1. adsorbed atomic O on (111)-oriented iridium precovered with 1.2 × 10¹⁴ EtCp ligands/cm², periodic surface cell of 1.61 square nanometres: optB88-vdW//rev-vdW-DF2 (remark: the same calculation in rev-vdW-DF2 missed its lab check on clean surfaces; the clean surface's cell may differ in width) weakening of adsorption relative to the clean surface (positive if weaker) 0.01 eV